DFT results

MgHgO2 [Amm2]; MACE-MPA-0 (machine-learned potential); average volume per atom: 13 Å³/atom
Ge3Si3N8 [Pm], under uniaxial strain of +3% in the [100] direction; PBE; average volume per atom: 12 Å³/atom
BaCdSb2 [I4/mmm], (001) biaxial strain, ε = -4.5%; PBEsol; average volume per atom: 29 Å³/atom
CoPSe3 [R-3], under 8 GPa pressure; r2SCAN+rVV10; average volume per atom: 17 Å³/atom